formula & space group & case & functional & remark & result \\
\hline
Hf5CuZn4 & P4/mmm & (110) surface, 9.2 Å film & HSE06 & - & near-Fermi-level density of states (DOS, window half-width ≈ 0.2 eV) 0.667 states/eV per atom \\
double perovskite AuAgCs$_2$Cl$_6$ & I4/mmm & (100) face, film thickness 14.4 Å & HSE06 & - & mean nearest-neighbour distance 2.591 Å; extent of the slab's atomic coordinates along the surface normal 14.56 Å; smallest interatomic separation 2.289 Å \\
SrHOI & P6$_3$mc & - & PBEsol & - & formation enthalpy -1.96 eV per atom \\
chalcopyrite ZnSiAs$_2$ & - & germanium dopant on a zinc site ($\mathrm{Ge_{Zn}}$), 1-in-10 replacement & r2SCAN+rVV10 & - & energy of substitution 2.48 eV \\
Ba2NiF6 & P-3m1 & - & PBEsol & - & formation enthalpy -3.15 eV per atom \\
MnCo5Ga6 & Immm & - & PBEsol & - & longitudinal sound speed in the polycrystalline material 5.165 km/s; speed of sound (shear waves, polycrystal) 2.643 km/s; θ$_D$ from the mean sound velocity 389.4 K \\
ordered Sn$_{0.25}$Ge$_{0.75}$Se$_{0.25}$Te$_{0.75}$ & Pm & indium dopant on a tin site ($\mathrm{In_{Sn}}$), 1-in-4 replacement & rev-vdW-DF2 & - & energy of substitution 0.11 eV \\
Nb6Fe2CuNi & Fmm2 & - & PBEsol & - & near-Fermi-level density of states (DOS, window half-width ≈ 0.4 eV) 1.126 states/eV per atom; mixing energy relative to Nb$_3$FeCu and Nb$_3$FeNi in the Fmmm structure -0.608 meV per atom \\
Bi$_3$In$_8$P$_5$ & C2 & - & HSE06 & doubtful: it includes the strain energy of another functional's geometry & mixing energy relative to InBi and InP in the P42/mnm structure 85.27 meV per atom \\
InAg$_2$AuSc$_4$ & R$\bar{3}$m & neutral gold on the scandium site ($\mathrm{Au_{Sc}}$) (14-fold site), 32-site supercell & r2SCAN & - & average outward breathing displacement of the defect's nearest neighbours -0.011 Å; largest displacement of a host atom 0.315 Å \\
Tl$_5$LaS$_4$ & P$\bar{1}$ & neutral sulfur monovacancy ($\mathrm{V_{S}}$) (next to 2 La and 4 Tl), 30-site supercell & DD-RSH-CAM & - & calculated largest energy gap near the Fermi level 1.021 eV \\
ordered Hf$_{0.2}$Ti$_{0.8}$C & I4/m & tantalum dopant on a titanium site ($\mathrm{Ta_{Ti}}$), 1-in-12 replacement & LDA & - & near-Fermi-level density of states (DOS, window half-width ≈ 0.4 eV) 0.189 states/eV per atom \\